Simulation summary

| compound | space group | case | theory | surface energy [J/m²] |
|---|---|---|---|---|
| Ho3Cu7Si4 | C2/m | (201) surface | r2SCAN meta-GGA | 1.59 |